Computed values

1. bcc wolfram: GGA-PBE bulk modulus 306 GPa; vs experiment: bulk modulus = 299 GPa (single crystal, from elastic constants)
2. orthorhombic Rh₂CuAl [#25]: r²SCAN bulk modulus 210 GPa